First-principles data

formula  symmetry  case  theory  VBM depth below vacuum [eV]
Ba8Sb4H2O  I4/mmm  (101) surface, ending in BaO over Ba, from the bulk band edges  r2SCAN+rVV10  2.38